1. h-BN, beryllium on the boron site adjacent to carbon on the boron site (Be$_\text{B}$–C$_\text{B}$), at the measured lattice, charge -1, spin 1/2, about Cs symmetry, nucleus: B with 3 N at 1.44 to 1.45 Å, 2.47 Å from the atom with the most spin: r2SCAN on HSE06 geometries ¹¹B quadrupolar coupling constant C$_Q$ 3.45 MHz, Voronoi spin population of the atom 0.041 electrons